Calculated properties

Crystal	Functional	Shortest bond from adsorbate Rh to surface Si [Å]	Shortest bond from adsorbate Rh to surface Rh [Å]	Shortest bond from adsorbate H to surface Rh [Å]	Longest Rh-P bond length within the adsorbate [Å]	Longest F-P bond length within the adsorbate [Å]	Rh-H bond length within the adsorbate [Å]
RhH(PF₃)₃ on MnP-type RhSi(011), Si-terminated, in the b < a < c axis setting	rev-vdW-DF2	2.54	2.89	1.72	2.25	1.59	1.87